At the DFT-LDA level, CaCd3F4Cl4 (Pm) (remark: doubtful: it includes the strain energy of another functional's geometry) shows an alloy formation enthalpy from the R-3m parent compounds CdFCl and CaFCl of -4.074 meV/atom.